First-principles data

ordered Hf0.75Zr0.25C (space group I4/mmm, no. 139) / PET-OMat-S (machine-learned potential) / volume 12.7 Å³/atom